DFT results

1. LiNaAg₂I₄ (I4̄2m, tetragonal): HSE06 (remark: doubtful: it includes the strain energy of another functional's geometry) energy of mixing from LiAg3I4 and LiNa3I4 in the I-42m structure 1.149 meV/atom